Simulation summary

Calculations on NaLiMgCl4 (space group #10) with PBEsol yield a shear sound speed (polycrystalline) of 2.538 km s⁻¹ and a θD from elastic constants of 301.6 K. Calculations on Mg2TiCd (space group #123) with PBEsol (remark: not the ground state) yield an average volume per atom of 19.3 Å3/atom. With GW (G0W0 from PBEsol), we obtain for Li3NbO4 (space group I4/mmm) (at 4.5 GPa) a calculated smallest valence-to-conduction band gap at the same k-point of 2.850 eV. With PBEsol, we obtain for LaAgAs (space group #187) a c-axis unscreened plasma energy of 3.449 eV, a direction-averaged ρλ of 15.92 10⁻¹⁶ Ω m², a basal-plane resistivity scaling figure of merit (ρ0λ) of 18.24 10⁻¹⁶ Ω m², a product of resistivity and electron mean free path along the c direction of 12.68 10⁻¹⁶ Ω m², a Poisson's ratio (Voigt–Reuss–Hill average) of 0.268 and a longitudinal sound speed in the polycrystalline material of 4.334 km s⁻¹. Calculations on K2InBiI6 (space group #148) with HSE06 yield a calculated smallest valence-to-conduction band gap at the same k-point of 1.630 eV. With r2SCAN50, we obtain for ZnGa2SnAs4 (space group I-42m) a calculated electronic band gap of 3.08 eV. Calculations on In4PAs2Sb (space group #111) with r²SCAN (remark: without LO-TO splitting) yield a highest optical phonon frequency at Γ of 287 cm⁻¹. With r²SCAN, we obtain for Ca4YScS6 (space group #12) (remark: without LO-TO splitting) a highest optical phonon frequency at Γ of 298 cm⁻¹.